With r2SCAN+rVV10, we obtain for a single W adatom on Ta(110) with Ru in a quarter of its top layer (remark: the added element's arrangement is assumed) a d<sub>TS</sub>(ad–Ta), shortest, lowest-barrier hop of 2.40 angstrom, a saddle-point height over the outermost atom of the clean surface, lowest-energy hopping path of 1.85 angstrom, a Bader charge at the transition state for the most favourable hop of -0.46 e and a magnitude of the adatom's Hirshfeld spin moment at the transition state of the lowest-barrier hop of 0.91 μ_B.